{"formula": "orthorhombic Ca2MgZn2", "sg": "No. 71", "xc": "r²SCAN", "reflectivity (450 nm) [%]": 64, "reflectivity (550 nm) [%]": 77, "reflectivity (633 nm) [%]": 79, "reflectivity (650 nm) [%]": 80}
{"formula": "tetragonal LaZrPt", "sg": "No. 129", "xc": "r²SCAN", "reflectivity (450 nm) [%]": 52, "reflectivity (550 nm) [%]": 51, "reflectivity (633 nm) [%]": 53, "reflectivity (650 nm) [%]": 53}
{"formula": "Sc2NbPd9", "sg": "P4/mmm", "xc": "r²SCAN", "reflectivity (450 nm) [%]": 61, "reflectivity (550 nm) [%]": 57, "reflectivity (633 nm) [%]": 61, "reflectivity (650 nm) [%]": 62}
{"formula": "MgZr3N", "sg": "Pm-3m", "xc": "r²SCAN", "reflectivity (450 nm) [%]": 50, "reflectivity (550 nm) [%]": 49, "reflectivity (633 nm) [%]": 49, "reflectivity (650 nm) [%]": 51}
{"formula": "rhombohedral AgPtO3", "sg": "No. 148", "xc": "r²SCAN", "reflectivity (450 nm) [%]": 29, "reflectivity (550 nm) [%]": 20, "reflectivity (633 nm) [%]": 14, "reflectivity (650 nm) [%]": 14}
{"formula": "BaLa2MgRu", "sg": "P4/mmm", "xc": "r²SCAN", "reflectivity (450 nm) [%]": 48, "reflectivity (550 nm) [%]": 54, "reflectivity (633 nm) [%]": 56, "reflectivity (650 nm) [%]": 58}
{"formula": "monoclinic Ca3Pt2P4", "sg": "No. 12", "xc": "r²SCAN", "reflectivity (450 nm) [%]": 39, "reflectivity (550 nm) [%]": 35, "reflectivity (633 nm) [%]": 32, "reflectivity (650 nm) [%]": 32}
{"formula": "orthorhombic La3Bi2Se", "sg": "No. 71", "xc": "r2SCAN+rVV10", "reflectivity (450 nm) [%]": 36, "reflectivity (550 nm) [%]": 34, "reflectivity (633 nm) [%]": 34, "reflectivity (650 nm) [%]": 34}